DFT results

With HSE06, we obtain for Zn on Si's site in 3C-SiC in F-43m (charge -2) a Zn–C distance to the 4 nearest C neighbors of 2.03 Å and a radial force constant kr between Zn and each of its 4 nearest C neighbours of 6.6 eV/Å².